Relaxed structures from a DFT study of Nb on Hf's site next to interstitial O in HfO2 (P21/c)

They can include metastable forms, forms that only their symmetry keeps from distorting, and reference structures, such as a clean host or a free molecule. Many lattices were held, and may come from another functional. Learned potentials proposed many of the starting structures, and made any amorphous part.

A supercell with the defect (47 Hf, 1 Nb and 97 O atoms, charge -2, net moment 1 μB), relaxed in HSE06:
145
Lattice="-4.2489 10.3633 -5.2169 4.2489 10.3633 5.2169 11.0918 -5.1816 -5.2374" pbc="T T T"
Hf 7.758 5.458 -8.986
O 6.161 6.542 -7.977
O 6.699 3.91 -7.755
O 6.649 9.05 -7.729
O 8.51 6.137 -7.144
O 8.368 0.687 -6.988
O 3.37 6.063 -7.024
O 8.484 11.254 -7.048
Hf 5.081 10.157 -6.759
Hf 5.096 4.957 -6.748
Hf 7.655 2.544 -6.41
Hf 2.159 7.57 -6.279
Hf 7.312 7.552 -6.339
O 9.048 -1.774 -6.055
O 3.884 3.472 -6.031
O -1.21 8.597 -6.021
O 3.899 8.667 -6.032
O 9.008 8.668 -6.025
O 8.752 4.102 -5.493
O 10.855 -3.925 -5.373
O 5.755 6.449 -5.38
O 10.829 11.618 -5.38
O 5.756 1.265 -5.328
O 10.837 1.256 -5.338
O 0.619 6.427 -5.309
O 10.826 6.423 -5.329
O 0.621 11.63 -5.338
O 5.74 11.624 -5.331
O 6.168 3.935 -5.121
O 1.098 9.098 -5.104
O 6.222 9.113 -5.118
O 8.135 1.746 -4.52
O 2.959 6.893 -4.436
O 8.058 6.877 -4.448
O 2.939 12.045 -4.423
O 8.058 12.083 -4.429
O -2.251 12.237 -4.424
Hf 9.765 -2.363 -4.157
Hf 4.681 2.79 -4.168
Hf 4.67 7.981 -4.155
Hf 9.762 7.964 -4.153
Hf 9.77 2.894 -4.072
Hf -0.47 13.184 -4.134
Hf 4.633 13.162 -4.103
Hf 9.787 13.177 -4.147
Hf -0.587 7.996 -4.003
Hf 6.891 0.278 -3.754
Hf 11.973 0.236 -3.717
Hf 6.942 5.342 -3.724
Hf 1.774 5.397 -3.704
Hf 11.961 5.4 -3.732
O -1.464 9.842 -3.698
Hf 11.957 10.547 -3.707
Hf 1.719 10.556 -3.683
Hf 6.893 10.573 -3.694
Hf 6.879 15.772 -3.664
O 8.6 -0.848 -3.443
O 3.486 4.298 -3.423
O 3.481 9.477 -3.416
O 8.596 9.49 -3.415
O 3.463 14.664 -3.373
O 8.591 14.662 -3.408
O 8.491 4.15 -3.118
O 5.362 6.493 -2.769
O 10.432 11.72 -2.778
O 5.318 1.328 -2.728
O 10.432 1.358 -2.71
O 0.251 6.452 -2.719
O 10.403 6.493 -2.72
O 0.198 11.728 -2.721
O 5.321 11.683 -2.717
O 5.301 16.889 -2.704
O 5.788 -1.319 -2.504
O 0.665 3.836 -2.509
O 5.79 3.834 -2.497
O 10.906 3.873 -2.479
O 0.72 9.047 -2.504
O 5.793 9.019 -2.506
O 10.883 8.996 -2.516
O 0.66 14.217 -2.493
O 5.773 14.211 -2.48
O -1.621 8.094 -2.104
O 7.657 0.94 -1.871
O 2.486 0.861 -1.787
O 12.722 6.05 -1.842
O 2.536 6.075 -1.824
O 7.656 6.097 -1.815
O 2.514 11.239 -1.816
O 7.635 11.244 -1.82
O 2.487 16.406 -1.81
Hf 4.235 4.972 -1.559
Nb -1.017 10.023 -1.612
Hf 4.205 -0.243 -1.493
Hf -0.91 4.974 -1.528
Hf 4.208 10.136 -1.541
Hf 9.385 10.2 -1.526
Hf -0.901 15.329 -1.529
Hf 4.203 15.325 -1.499
Hf 9.327 4.96 -1.449
Hf 1.332 2.404 -1.106
Hf 6.44 2.375 -1.075
Hf 11.56 2.372 -1.077
Hf 11.557 7.549 -1.095
Hf 1.286 7.554 -1.099
Hf 6.475 7.564 -1.097
Hf 1.282 12.694 -1.091
Hf 6.441 12.73 -1.082
Hf 1.321 17.915 -1.096
O 3.061 3.472 -0.832
O 13.267 3.475 -0.812
O 3.031 8.645 -0.805
O 8.174 8.69 -0.784
O 3.021 13.815 -0.799
O 8.113 3.507 -0.679
O 4.9 6.451 -0.142
O 9.999 6.459 -0.081
O 4.869 11.612 -0.12
O 0.225 3.949 0.103
O 5.348 3.934 0.117
O 10.465 3.925 0.14
O 0.208 9.059 0.11
O 5.353 9.112 0.106
O 10.495 9.116 0.105
O 0.227 14.273 0.115
O 5.342 14.274 0.113
O 0.246 19.472 0.098
O 2.067 6.898 0.784
O 7.206 6.9 0.797
O 12.307 6.893 0.79
O 2.06 12.066 0.796
O 7.183 12.07 0.793
O 2.015 17.234 0.789
Hf 3.779 7.99 1.057
Hf 8.916 8.017 1.087
Hf 3.773 13.166 1.07
Hf 6.012 5.402 1.519
Hf 6.005 10.578 1.524
O 2.613 4.344 1.799
O 2.594 9.483 1.797
O 7.71 9.484 1.831
O 2.613 14.674 1.792
O 4.446 6.52 2.468
O 4.436 11.69 2.479
O 4.906 9.027 2.707
Hf 3.347 10.147 3.674
